Computed values

CaO3 (space group Aea2) by SevenNet-0+D3(BJ) (machine-learned potential) → lowest optical phonon at the zone centre (negative if imaginary) 117.9 cm⁻¹